BiIn2AlSe6 in C2/c | r²SCAN+rVV10 | volume per atom: 29.0 Å³ per atom
BaCa2Ir in Cmcm | r²SCAN+rVV10 | real part of the dielectric constant at a wavelength of 633 nm: -0.97 | imaginary part of the relative permittivity at 633 nm: 15
W3Ni2Ir2 in Cmmm | r2SCAN | W-5d N(E_F) per eV per W atom: 0.54 | Ni-3d N(E_F) per eV per Ni atom: 0.52 | Ir-5d N(E_F) per eV per Ir atom: 0.35
W5Rh6Pt in Immm | r2SCAN | volume per atom: 14.6 Å³ per atom
RbLaHgS3 in Cmcm | r²SCAN+rVV10 | Rb-site V_zz: 0.50 ×10²¹ V/m² | electric field gradient asymmetry η at the rubidium nucleus: 0.75 | absolute value of eQV_zz/h at the rubidium nucleus: 1.61 MHz | maximum rubidium nuclear quadrupole resonance (NQR) frequency: 0.874 MHz | La-site V_zz: -4.75 ×10²¹ V/m² | electric field gradient asymmetry η at the lanthanum nucleus: 0.82
SrBiO3 in R-3c | r2SCAN | average Bader volume per Sr atom: 17.7 Å^3 | average Bader volume per Bi atom: 14.6 Å^3 | average Bader volume per O atom: 15.3 Å^3
NaBaNbSe4 in P21/m | r²SCAN+SOC | magnitude of the valence-band spin splitting: 0.00 meV | spin-splitting parameter α of the valence band: 0.00 eV Å | conduction-band spin splitting: 0.00 meV | conduction-band spin-splitting constant α: 0.00 eV Å
CaMg5In2 in Immm | r2SCAN | volume per atom: 24.5 Å³ per atom
Ba3Ag2Ge4 in C2/m | r2SCAN | volume magnetization μ_0M: 0.018 T | spin polarisation at the Fermi level: 4 %
Ba2HCl3 in Ibam | r²SCAN+rVV10 | effective mass of electrons: 1.10 m_0
SrCdInGa2 in I-4m2 | r2SCAN | ω_p: 4.77 eV | root-mean-square Fermi velocity: 9.27 ×10⁵ m/s | λ × ρ_0: 21.3 ×10⁻¹⁶ Ω m² | smallest principal plasma frequency: 3.67 eV | Drude plasma energy (maximum over directions): 5.24 eV | figure of merit ρλ along the optimal transport axis: 18.3 ×10⁻¹⁶ Ω m²
hafnium pyrophosphate in P21/c | r2SCAN | energy above hull (E_hull): 0.0 meV/atom | cohesive energy (E_coh): 6.19 eV atom⁻¹ | mass density: 3.96 g/cm^3 | formation energy E_f calculated with spin–orbit coupling (SOC): -2.885 eV atom⁻¹ [experiment: HfP2O7 (Pa-3): density 4.278 g/cm³ (X-ray)]
La5AgAu4 in P4/mmm | r2SCAN | stiffness coefficient c11: 91.8 GPa | stiffness coefficient c12: 55.2 GPa | stiffness coefficient c13: 55.1 GPa | stiffness coefficient c33: 93.4 GPa | stiffness coefficient c44: 19.7 GPa | stiffness coefficient c66: 20.0 GPa
Cs4UO2(PO4)2 in P42/nmc | r2SCAN | theoretical E_gap: 1.98 eV
Ni2Ge3S3 in R-3 | r2SCAN | average Bader volume per Ni atom: 11.9 Å^3 | average Bader volume per Ge atom: 16.7 Å^3 | average Bader volume per S atom: 20.6 Å^3
YbAlB4 in Cmmm | r2SCAN | stiffness coefficient c44: 107 GPa | stiffness coefficient c55: 103 GPa | stiffness coefficient c66: 221 GPa
C12H10Li2O6 in C2/c | r²SCAN+rVV10 | stiffness coefficient c44: 5.4 GPa | stiffness coefficient c55: 6.5 GPa | stiffness coefficient c66: 0.3 GPa | stiffness coefficient c15: -21.7 GPa | stiffness coefficient c25: 1.8 GPa | stiffness coefficient c35: -0.4 GPa
In4Ga5Bi in Pmmn | r2SCAN | resistivity × MFP, worst axis: 21.4 ×10⁻¹⁶ Ω m²
Zr2Cu3Al in P63/mmc | r2SCAN | smallest copper–copper separation d_min: 2.53 angstrom | shortest Cu–Al bond length: 2.54 angstrom | shortest Zr–Cu bond length: 2.91 angstrom
Ta2VW5 in I4/mmm | r2SCAN | shear modulus of elasticity: 102 GPa | Young modulus: 272 GPa | Poisson ratio: 0.33 | mass density: 17.3 g/cm^3 | bulk modulus (K): 274 GPa | universal anisotropic index: 0.13
CuCoS2 in R-3m | r²SCAN shifted to the HSE06 gap | long-wavelength limit of the optical refractive index n_∞: 3.15 | electronic part of the relative permittivity (ε_el): 9.91 | 589 nm refractive index: 3.67 | long-wavelength Δn: 0.003 | birefringence (λ = 589 nm): 0.009 | direct optical absorption onset E_onset at 1 μm⁻¹: 2.53 eV
RaSr2Mn2Si4O14 in C2 | r²SCAN+U | stiffness coefficient c44: 57.4 GPa | stiffness coefficient c55: 57.5 GPa | stiffness coefficient c66: 15.0 GPa | stiffness coefficient c15: -3.2 GPa | stiffness coefficient c25: -5.6 GPa | stiffness coefficient c35: -3.4 GPa
Sr7Mn4O13 in P21/c | r²SCAN+U | stiffness coefficient c46: 2.5 GPa
Ba5Al6 in P-6m2 | r2SCAN | bulk elastic modulus: 29 GPa